DFT results

Compound & Symmetry & Case & Functional & Remark & Surface energy γ [J/m^2] \\
\hline
Fe2Co3Si & Cmmm & (100) surface & r2SCAN & - & 2.4 \\
(100) GeHfIr surface & Pnma, #62 & - & PBEsol & - & 2.2 \\
(0001) AgO$_2$Rh surface & P6$_3$/mmc, #194 & - & r2SCAN+U+rVV10 & may be polar & 1.4 \\
(110) InPdSb surface & F$\bar{4}$3m, #216 & - & r2SCAN & - & 0.6 \\
(001) HfO$_4$Ti surface & P$\bar{1}$, #2 & - & r2SCAN & - & 0.9 \\
(201) GaHf$_4$Ni surface & P4/mcc, #124 & ISPIN = 1 & PBEsol & - & 2.1 \\
(321) GeTe$_4$Tl$_2$Zn surface & I$\bar{4}$2m, #121 & - & r2SCAN+rVV10 & - & 0.4 \\
(041) BaNiZn$_2$ surface & Cmcm, #63 & ISPIN = 1 & r2SCAN & - & 0.8 \\
(11$\bar{1}$) BiRhSb surface & P2$_1$/c, #14 & - & r2SCAN & - & 1.0 \\
AgZn2AlSe4 & I-42m & (001) surface & r2SCAN+rVV10 & - & 0.6 \\
(211) Cr3Si-type Nb$_3$Rh surface & - & - & r2SCAN+rVV10 & - & 2.9 \\
(210) AlAs$_4$In$_3$ surface & P$\bar{4}$3m, #215 & - & r2SCAN+rVV10 & - & 0.9 \\
(10$\bar{1}$2) Al$_2$Ir$_3$Ti surface & P$\bar{3}$m1, #164 & - & r2SCAN & - & 1.8 \\
(100) BFe$_6$Ga$_2$ surface & Fm$\bar{3}$m, #225 & - & r2SCAN & - & 1.9 \\
BaNb2O6 & Pmma & (100) surface & r2SCAN & - & 0.8 \\
(112) AgPt$_5$Sc$_6$ surface & Immm, #71 & - & r2SCAN & - & 1.4 \\
TbHf2Co9 & R-3m & (0001) surface & r2SCAN & - & 2.2 \\
(101) C49 Si$_2$Ti surface & Cmcm, #63 & - & r2SCAN+rVV10 & - & 1.9 \\
(113) Ga$_8$RhY$_2$ surface & P4/mmm, #123 & - & r2SCAN & - & 1.1 \\
(110) BiTi$_2$Zr surface & Cmcm, #63 & - & r2SCAN & - & 1.0 \\
(100) BaGe$_2$P$_2$ surface & P4$_2$mc, #105 & alternative termination & r2SCAN+rVV10 & - & 1.1 \\
(0001) Ti$_2$Zr surface & P6/mmm, #191 & - & r2SCAN+rVV10 & - & 2.3 \\
(010) Ag$_2$CdS$_2$ surface & P2$_1$/c, #14 & - & r2SCAN+rVV10 & - & 0.4 \\
(100) BiRhSm surface & Pnma, #62 & - & r2SCAN & - & 1.1 \\